Compound & Space group & Method & Result \\
\hline
Sr$_{2}$GeS$_{4}$ & Ama2, #40 & r2SCAN+rVV10 & atomic volume 25.4 Å³ per atom \\
Al$_{2}$GaCu$_{9}$ & P4/mmm, #123 & r²SCAN & Drude plasma frequency 8.38 eV; RMS Fermi velocity 10.7 ×10⁵ m/s; figure of merit ρ$_{0λ}$ 7.72 ×10⁻¹⁶ Ω m²; lowest plasma frequency ω$_{p}$ 8.33 eV; maximum Drude plasma frequency 8.40 eV; resistivity–mean free path product along the best axis 7.72 ×10⁻¹⁶ Ω m² \\
K2VF6 & C2/m & HSE06 & calculated energy band gap 3.23 eV \\
ThS & Fm-3m, #225 & r²SCAN & Th 6d electron count per atom (filled states) 2.7; Th 5f electron count per atom (filled states) 0.7; band center ε_5f − E$_{F}$ of occupied Th states -2.05 eV; S 3p electron count per atom (filled states) 4.2; band center ε_3p − E$_{F}$ of occupied S states -5.41 eV \\
FeV$_{5}$ & Cmmm, #65 & r²SCAN & Drude plasma frequency 5.12 eV; RMS Fermi velocity 3.75 ×10⁵ m/s; figure of merit ρ$_{0λ}$ 7.67 ×10⁻¹⁶ Ω m²; lowest plasma frequency ω$_{p}$ 3.91 eV; maximum Drude plasma frequency 5.64 eV; resistivity–mean free path product along the best axis 6.27 ×10⁻¹⁶ Ω m² \\
AuMgBa & P4/nmm, #129 & r²SCAN & modulus of rigidity 8.9 GPa; modulus of elasticity 23.1 GPa; Poisson's ratio (μ) 0.29; D$_{calc}$ 6.52 g/cm3; bulk modulus 11.7 GPa; universal anisotropic index 5.2 \\
Sc6Mg2N & Fm-3m & r²SCAN & Drude plasma frequency 1.81 eV; RMS Fermi velocity 2.00 ×10⁵ m/s; figure of merit ρ$_{0λ}$ 31.6 ×10⁻¹⁶ Ω m² \\
Y$_{2}$As$_{4}$O$_{9}$ & P-1, #2 & r2SCAN shifted to the HSE06 gap & long-wavelength refractive index 1.95; electronic dielectric constant 3.80; index of refraction n for 589 nm light 1.99; birefringence Δn at long wavelengths 0.067; optical anisotropy Δn (589 nm) 0.074; Abbe number V$_{d}$ 30 \\